- a-InGaZnO4 (low density, 5.53 g/cc), In atom (bonded to 5 O; 3.69 Å from the defect) at interstitial H (charge +1; as a hydroxyl; nearest metals In at 2.6 Å, In at 2.6 Å, Zn at 2.8 Å, Ga at 3.0 Å and Ga at 3.0 Å): r²SCAN (remark: not checked against measurements; a learned potential made the glass; without the cell's charged background, about 0.2 eV higher per unit of positive charge; with the core hole its sign may differ) initial-state In 1s core-level binding energy shift relative to the In average in the defect-free film 0.56 eV, In 1s BE shift (initial state only, same atom, defective minus pristine) 0.03 eV
- amorphous In-Ga oxide (In:Ga = 3:1), In atom (with a share of the trapped electrons; neighbours O at 2.20, 2.22, 2.32 and 2.45 Å; nearest metal In at 3.05 Å; 3.1 Å from the defect) at interstitial H (charge -1; as a hydroxyl; nearest metals In at 2.6 Å, Ga at 2.6 Å, In at 2.8 Å, In at 2.8 Å and In at 3.1 Å): r²SCAN (remark: not checked against measurements; a learned potential made the glass; it may ionize in a larger cell; metals trap two of the electrons, and in HSE06 such forms are almost never as stable as charge +1; includes a lasting rearrangement of the glass; without the cell's charged background, about 0.2 eV higher per unit of positive charge; with the core hole its sign may differ) initial-state In 1s core-level binding energy shift relative to the In average in the defect-free film 0.22 eV, In 1s BE shift (initial state only, same atom, defective minus pristine) -0.18 eV
- amorphous In-Ga-Zn oxide (In:Ga:Zn = 4:1:1), In atom (bonded to 5 O; to 6 O without the defect; 2.43 Å from the defect) at an O vacancy holding one H (charge +1; as H on metal; the missing O was bonded to 2 In and 2 Ga; nearest metals Ga at 1.8 Å, Ga at 2.0 Å, In at 2.3 Å, In at 2.4 Å and Ga at 3.4 Å): r²SCAN (remark: not checked against measurements; a learned potential made the glass; without the cell's charged background, about 0.2 eV higher per unit of positive charge; with the core hole its sign may differ) initial-state In 1s core-level binding energy shift relative to the In average in the defect-free film 0.60 eV, In 1s BE shift (initial state only, same atom, defective minus pristine) 0.30 eV
- a-InZnO (In:Zn = 1:1), In atom (neighbours O at 2.10, 2.16, 2.17, 2.18, 2.28 and 2.32 Å; nearest metal Zn at 3.10 Å; 3.83 Å from the defect) at interstitial H (charge +1; as a hydroxyl; nearest metals In at 2.5 Å, In at 2.6 Å, In at 2.9 Å, In at 3.2 Å and Zn at 3.2 Å): r²SCAN (remark: not checked against measurements; a learned potential made the glass; includes a lasting rearrangement of the glass; without the cell's charged background, about 0.2 eV higher per unit of positive charge; with the core hole its sign may differ) initial-state In 1s core-level binding energy shift relative to the In average in the defect-free film 0.11 eV, In 1s BE shift (initial state only, same atom, defective minus pristine) 0.29 eV